Within a fit to the RPA's screening (on r²SCAN's bands), LiCaP (space group Pnma) is found to have an inverse range of the screening of 1.22 Å⁻¹.
LiSr2Mg2AlN4 (space group P21/m) was studied in a fit to the RPA's screening (on r²SCAN's bands), where its inverse range of the screening equals 1.31 Å⁻¹.
lithium niobite (LiNbO2) was studied in a fit to the RPA's screening (on r²SCAN's bands), where its inverse range of the screening equals 1.43 Å⁻¹.
Ba2HoInTe5 (space group Cmc2_1) was studied in a fit to the RPA's screening (on r²SCAN's bands), where its inverse range of the screening equals 1.16 Å⁻¹.
Ca2WTeO8 (space group I-4) was studied in a fit to the RPA's screening (on r²SCAN's bands), where its inverse range of the screening equals 1.42 Å⁻¹.
Within a fit to the RPA's screening (on r²SCAN's bands), Ga4As2O9 (space group P2/m) is found to have an inverse range of the screening of 1.36 Å⁻¹.
Within a fit to the RPA's screening (on r²SCAN's bands), ScInAl2O6 (space group Pna2_1) is found to have an inverse range of the screening of 1.43 Å⁻¹.
Within a fit to the RPA's screening (on r²SCAN's bands), CdZnSi2P4 (space group I-4) is found to have an inverse range of the screening of 1.25 Å⁻¹.
Within a fit to the RPA's screening (on r²SCAN's bands), Na3SrTaO5 (space group P-1) is found to have an inverse range of the screening of 1.34 Å⁻¹.
Within a fit to the RPA's screening (on r²SCAN's bands), PbPtTeO6 (space group P-31c) is found to have an inverse range of the screening of 1.32 Å⁻¹.
Na3BO3 (space group P2_1/c) was studied in a fit to the RPA's screening (on r²SCAN's bands), where its inverse range of the screening equals 1.33 Å⁻¹.
RbF (space group P6_3/mmc) was studied in a fit to the RPA's screening (on r²SCAN's bands), where its inverse range of the screening equals 1.39 Å⁻¹.
Within a fit to the RPA's screening (on r²SCAN's bands), K3NbTeS3 (space group Pm) is found to have an inverse range of the screening of 1.17 Å⁻¹.
Rb12Zn17GeS24 (space group C2) was studied in a fit to the RPA's screening (on r²SCAN's bands), where its inverse range of the screening equals 1.23 Å⁻¹.
Within a fit to the RPA's screening (on r²SCAN's bands), Al2O2(TeO3) (space group P-1) is found to have an inverse range of the screening of 1.38 Å⁻¹.
Rb2SnTe5 (space group I4/mcm) was studied in a fit to the RPA's screening (on r²SCAN's bands), where its inverse range of the screening equals 1.10 Å⁻¹.
ScGa7N8 (space group Cm) was studied in a fit to the RPA's screening (on r²SCAN's bands), where its inverse range of the screening equals 1.40 Å⁻¹.
Within a fit to the RPA's screening (on r²SCAN's bands), NiAs-type MgSe (space group P6_3/mmc) is found to have an inverse range of the screening of 1.23 Å⁻¹.
Within a fit to the RPA's screening (on r²SCAN's bands), α-Li3BN2 is found to have an inverse range of the screening of 1.30 Å⁻¹.
MgZnO2 (space group Pmmn) was studied in a fit to the RPA's screening (on r²SCAN's bands), where its inverse range of the screening equals 1.48 Å⁻¹.
cubic double perovskite Sr2AlTaO6 was studied in a fit to the RPA's screening (on r²SCAN's bands), where its inverse range of the screening equals 1.47 Å⁻¹.
Within a fit to the RPA's screening (on r²SCAN's bands), Mg2Ti3O8 (space group P6_3mc) is found to have an inverse range of the screening of 1.40 Å⁻¹.
Within a fit to the RPA's screening (on r²SCAN's bands), DyTm3O6 (space group Ia-3) is found to have an inverse range of the screening of 1.37 Å⁻¹.
La2Si2O7 (space group C2/m) was studied in a fit to the RPA's screening (on r²SCAN's bands), where its inverse range of the screening equals 1.38 Å⁻¹.